| crystal | symmetry | system | experimental value | functional | remark | result |
|---|---|---|---|---|---|---|
| YTaN2O | P3_221 | - | - | r2SCAN | doubtful: it includes the strain energy of another functional's geometry | energy relative to the Fmmm structure -11.11 meV/atom |
| Fr9Bi2Sb | Immm | -2.25% (010) biaxial strain | - | r2SCAN | - | volume 54 Å³/atom |
| β-cristobalite silicon(IV) oxide | I-42d | - | SiO2 (amorphous): electron mass 0.5 m_e (film, tunnelling effective mass, thermally grown thin oxide, Fowler-Nordheim tunnelling) | PBEsol | - | mean electron effective mass 0.54 m_e |
| TaCoPtAl5 | Pmm2 | - | - | MACE-MPA-0 (machine-learned potential) | - | formation energy -0.5 eV/atom |